DFT results

Within PET-OMat-S (machine-learned potential), Nb3Co3Ge2Si (space group P-62m) is found to have an elastic tensor component C44 of 120.0 GPa, a Poisson's ratio (Voigt–Reuss–Hill average) of 0.301, a longitudinal wave speed c_L in a polycrystal of 6.070 km/s, a polycrystalline shear wave velocity of 3.238 km/s and a Debye characteristic temperature from elastic data of 445.7 K.
Within PET-MAD-S 1.6 (machine-learned potential), Al4CuTi (space group Cmme, no. 67) is found to have a Hill shear modulus of 23.45 GPa, an aggregate Young's modulus Y (VRH) of 65.00 GPa, a Poisson's ratio (Voigt–Reuss–Hill average) of 0.386, a longitudinal wave speed c_L in a polycrystal of 5.760 km/s, a polycrystalline shear wave velocity of 2.484 km/s and a Debye characteristic temperature from elastic data of 331.8 K.
Within MACE-MPA-0 (machine-learned potential), ScLuSi2O7 (space group C2, no. 5) (biaxial ε_∥ = +0.8%, (010) plane) is found to have a strain energy per atom of 1.282 meV/atom and an average in-plane normal stress (+ tensile, − compressive) of 2.089 GPa.
Mn2LaNaO6 (space group P4/mmm, no. 123) (ε_[110] = -0.8%, uniaxial) was studied in DFT (PBEsol) (remark: not the ground state; doubtful), where its density of states within about 0.2 eV of the Fermi energy equals 0.169 states/eV per atom and its DOS spin polarization near E_F equals 98.25 %.
Within DFT (PBE), perovskite-type RbNbO3 (space group Amm2) (-1.5% biaxial strain in the (001) plane) is found to have a strain energy per atom of 5.406 meV/atom and an average in-plane normal stress (+ tensile, − compressive) of -3.889 GPa.
Within WC, Ge6SeTe5 (space group Cm, no. 8) (remark: doubtful: it includes the strain energy of another functional's geometry) is found to have a heat of formation of -0.1 eV per atom.
SnMg2SiO6 (space group R3, no. 146) was studied in PBE0, where its calculated band gap E_g equals 5.8 eV.
Within PET-OMat-S (machine-learned potential), Co2Ge (dicobalt germanide) (space group Pnma, no. 62) is found to have an atomic volume of 12 A^3/atom.
Within DFT (PBEsol), α-chromium(III) oxide (biaxial ε_∥ = +1%, (11-20) plane) is found to have an a of 4.871 angstrom, a cell length c of 13.87 angstrom, a density ρ of 5.368 g cm⁻³, an average nearest-neighbor distance ⟨d_NN⟩ of 1.943 angstrom, a shortest O nearest-neighbour distance of 1.942 angstrom and a largest O–ligand distance in the first coordination shell of 2.009 angstrom. When unstrained Cr2O3 (R-3c) is measured, the density is 5.21 g/cm³ (specific gravity). When unstrained Cr2O3 (hexagonal, R-3c) is measured, a = 4.954 Å.
Within DFT (PBE), W3Sc3Sb2 (space group Amm2, no. 38) (at 2 GPa) is found to have an atomic volume of 19 A^3/atom.
Within DFT (PBE), ZnMg3Se4 (space group P-43m, no. 215) is found to have an average electron effective mass of 0.17 mₑ.
SnHfPb2O6 (space group P4/mmm, no. 123) was studied in DFT (PBE) (remark: doubtful: it includes the strain energy of another functional's geometry), where its heat of formation equals -1.9 eV per atom.
Within DFT (PBEsol), a sheet of HfSTe (+0.5% biaxial strain in its plane) (remark: without LO-TO splitting) is found to have a highest-frequency Γ mode without LO–TO splitting of 292 cm⁻¹.
Within SevenNet-l3i5 (machine-learned potential), Nb2LuLaO8 (space group C2, no. 5) is found to have a lowest zone-center optical phonon frequency (negative if imaginary) of 96.56 cm⁻¹.
Within DFT (PBE), AlInN2 (space group P-6m2, no. 187) is found to have an atomic volume of 13 A^3/atom.
Li3Ge2 (space group P4/mbm, no. 127) was studied in PET-OMat-S (machine-learned potential), where its atomic volume equals 17 A^3/atom.